Formula  Functional  Result
Fm-3m Cu (111)/P63/mmc WSe2 (0001) stack  r2SCAN+rVV10  minimum distance across the interface d_min 2.58 Å; interface dipole 0.761 eV
P21/m MoTe2 (001)/C2/m HgCdO2 (100) stack  r2SCAN+rVV10  minimum distance across the interface d_min 3.08 Å; interface dipole -0.190 eV
R-3m Y2C (10-14)/Fm-3m CaS (100) stack  r2SCAN+rVV10  minimum distance across the interface d_min 2.81 Å; interface dipole 0.783 eV
P63/mmc MnSb (10-10)/Fm-3m CaS (100) stack  r2SCAN+rVV10  minimum distance across the interface d_min 3.11 Å; interface dipole 0.922 eV
Pm-3m HfRu (110)/Pm-3m BaSnO3 (100) stack, coincidence cell 3  r2SCAN+rVV10  minimum distance across the interface d_min 2.03 Å; interface dipole 0.782 eV
P4/mmm Ba2Nb5O9 (001)/Fd-3m C (110) stack, coincidence cell 3  r2SCAN+rVV10  minimum distance across the interface d_min 2.14 Å
Fm-3m Pt (111)/Fd-3m Y2Ti2O7 (110) stack  r2SCAN+rVV10  minimum distance across the interface d_min 2.04 Å; interface dipole 1.56 eV
P42/mnm MoO2(101) on Cmc21 Si2N2O(100)  r2SCAN+rVV10  minimum distance across the interface d_min 1.67 Å
P42/mnm RuO2 (101)/F-43m AlAs (100) stack  r2SCAN+rVV10  minimum distance across the interface d_min 1.74 Å; interface dipole -0.409 eV
R-3c GaF3 (01-12)/P3121 AlPO4 (10-10) stack, coincidence cell 2  r2SCAN+rVV10  minimum distance across the interface d_min 1.73 Å
I4/mmm In (110)/F-43m ZnS (110) stack, coincidence cell 2  r2SCAN+rVV10  minimum distance across the interface d_min 2.61 Å; interface dipole -0.834 eV
P63/mmc Hf (0001)/Pm-3m BaSnO3 (110) stack, coincidence cell 2  r2SCAN+rVV10  minimum distance across the interface d_min 2.03 Å; interface dipole 0.411 eV
I4/mmm MoSi2 (001)/F-43m BN (100) stack  r2SCAN+rVV10  minimum distance across the interface d_min 1.81 Å; interface dipole 0.761 eV
Cmcm TaB (010)/F-43m BP (110) stack, coincidence cell 2  r2SCAN+rVV10  minimum distance across the interface d_min 2.26 Å; interface dipole -0.752 eV
Fm-3m Pd (110)/P21/m TiS3 (001) stack  r2SCAN+rVV10  minimum distance across the interface d_min 2.29 Å; interface dipole -0.318 eV
P42/mnm SnO2 (100)/P41212 SiO2 (001) stack  r2SCAN+rVV10  minimum distance across the interface d_min 1.67 Å; interface dipole -3.63 eV
Fm-3m TiN(100) on Pnma SrHfO3(010)  r2SCAN+rVV10  minimum distance across the interface d_min 2.13 Å; interface dipole 0.337 eV
Fm-3m Au(111) on P2/c ScTaO4(010)  r2SCAN+rVV10  minimum distance across the interface d_min 2.50 Å; interface dipole 0.589 eV
P-3m1 PdTe2 (0001)/P4mm PbTiO3 (100) stack  r2SCAN+rVV10  minimum distance across the interface d_min 3.08 Å; interface dipole 0.0113 eV
P63/mmc MnAs (10-10)/Pnma Sb2S3 (100) stack  r2SCAN+rVV10  minimum distance across the interface d_min 2.52 Å; interface dipole 0.503 eV
Cmmm Ta5B6 (010)/Pm-3m NdHg (110) stack  r2SCAN+rVV10  minimum distance across the interface d_min 2.44 Å
Pbcn V2C(010) on P63mc AlN(10-10)  r2SCAN+rVV10  minimum distance across the interface d_min 1.94 Å; interface dipole 0.460 eV
P6/mmm TaB2(10-11) on C2/m Ga2O3(100)  r2SCAN+rVV10  minimum distance across the interface d_min 1.48 Å; interface dipole 0.0741 eV
Cmcm TiSi2 (010)/Pm-3m SrTiO3 (100) stack  r2SCAN+rVV10  minimum distance across the interface d_min 1.76 Å; interface dipole 0.0992 eV
P-6m2 WC (10-10)/Fd-3m Ge (110) stack, coincidence cell 4  r2SCAN+rVV10  minimum distance across the interface d_min 1.97 Å; interface dipole 1.07 eV
I4/mcm TiSb2 (110)/I41/amd ZrSiO4 (110) stack  r2SCAN+rVV10  minimum distance across the interface d_min 2.01 Å; interface dipole 0.145 eV
P6/mmm YbSi2 (10-11)/P-3m1 MgI2 (0001) stack, coincidence cell 2  r2SCAN+rVV10  minimum distance across the interface d_min 3.69 Å; interface dipole 0.441 eV
Fm-3m Co2MnSi(111) on Fm-3m HgF2(111)  r2SCAN+rVV10  minimum distance across the interface d_min 1.96 Å; interface dipole -2.22 eV
Ccce AuSn4 (010)/Fm-3m MgO (100) stack  r2SCAN+rVV10  minimum distance across the interface d_min 2.77 Å; interface dipole 0.649 eV
P-6m2 WC (11-20)/P-6m2 ZrTe (10-11) stack  r2SCAN+rVV10  minimum distance across the interface d_min 2.11 Å
I41/amd Mo2N (101)/P63mc GaN (11-20) stack  r2SCAN+rVV10  minimum distance across the interface d_min 1.92 Å; interface dipole -0.869 eV
Fd-3m NdMg2 (110)/P63/mmc Li3P (10-11) stack  r2SCAN+rVV10  minimum distance across the interface d_min 2.72 Å; interface dipole 0.849 eV